Simulation summary

PdPtTiMg in F-43m; PBEsol; bulk modulus 158 GPa
Ta3NaAg2O9 in P-3m1; MACE-MPA-0+D3(BJ) (machine-learned potential); bulk modulus 199 GPa
ordered Hf5Zn0.5Cd0.5 in I4/mmm; PET-OMat-S (machine-learned potential); bulk modulus 96 GPa
In3Tl2P3S3 in Pm; PBEsol; bulk modulus 34 GPa
Tl2BaSe4 in Cccm; PET-OMat-S (machine-learned potential); bulk modulus 22 GPa
Mo2WTa3 in P4/mmm; HSE12s; bulk modulus 257 GPa
Ta3NbN4 in P-6m2; PBEsol; bulk modulus 357 GPa
V2MoZn in P4/nmm; MACE-MPA-0 (machine-learned potential); bulk modulus 174 GPa
TiTaAgAl5 in P4/mmm; PBEsol; bulk modulus 123 GPa
GaTi6N in R-3; MACE-MPA-0 (machine-learned potential); bulk modulus 122 GPa
RuTi2Hf2 in R-3m; PBEsol; bulk modulus 144 GPa
CuVZr in Imma; PET-OMat-S (machine-learned potential); bulk modulus 116 GPa
CsZnAgSe2 in Cmme; LDA; bulk modulus 27 GPa
Al3Pt2 in P-3m1; r²SCAN; bulk modulus 171 GPa
InSiS3 in C2/m; HSE06+D3(BJ); bulk modulus 38 GPa
TiZn2 in P-62m; PBEsol; bulk modulus 120 GPa
BaAs in P-6m2; LDA; bulk modulus 39 GPa
Ga12RuFe3 in Amm2; PBEsol; bulk modulus 119 GPa
YTeO in Cmce; PBEsol; bulk modulus 89 GPa
NbTi2C2Si in P-6m2; PET-MAD-S 1.6 (machine-learned potential); bulk modulus 189 GPa
In5Ga2P7 in Imm2; PBEsol; bulk modulus 70 GPa
ordered Zr3Mo0.5W1.5 in Amm2; PBEsol; bulk modulus 133 GPa
ordered HgSe0.6Te0.4 in R3m; PBEsol; bulk modulus 47 GPa
LuH2I in R-3m; rVV10; bulk modulus 41 GPa
AgBa2LiBr6 in R3; MACE-MPA-0 (machine-learned potential); bulk modulus 13 GPa
AgSr6N in C2/m; PBEsol; bulk modulus 19 GPa
AgCdScY in P4mm; PET-MAD-S 1.6 (machine-learned potential); bulk modulus 67 GPa
Nb4CN3 in P-3m1; PBEsol; bulk modulus 333 GPa
Cs2RbTeF in P4/mmm; PBEsol; bulk modulus 19 GPa
Cd4Mg2TeSSe4 in C2/m; PET-MAD-S 1.6 (machine-learned potential); bulk modulus 63 GPa
Pd2ZrLaGe2 in P-3m1; SevenNet-0 (machine-learned potential); bulk modulus 99 GPa
CoRh7 in Fm-3m; PBEsol (remark: not the ground state); bulk modulus 279 GPa